We ran hybrid DFT (HSE06) on one N atom replacing one O atom in a-InGaZnO₄ at a reduced density of 4.75 g/cm³ (parent site O, CN = 3: Ga (1.82 Å), In (2.15 Å), In (2.16 Å)) (remark: a learned potential made the glass; not checked against measurements, and a related check on crystals missed; one site in one model) and found that its ΔE for filling V_O with ½N₂ (q = 0 → -1, EF = E_CBM, negative if favorable) is 0.11 eV and its ΔE for filling V_O with ½N₂ (q = +2 → -1, EF = E_CBM, negative if favorable) is -0.43 eV.

When silver in an interstitial position in alpha-quartz SiO₂ (space group No. 154) (charge 0, spin 1/2, about C2 symmetry, nucleus: O with 2 Si at 1.61 Å, 3.38 Å from the atom with the most spin, mean of 2 alike) is calculated with r2SCAN on HSE06 geometries (remark: this charge is never the stable one; in a test radical the isotropic part was over 25% off the all-electron value), the ¹⁷O A_iso is -9.58 MHz and the electron–nuclear dipolar coupling constant T for ¹⁷O (A∥ = A_iso + 2T) is -0.99 MHz.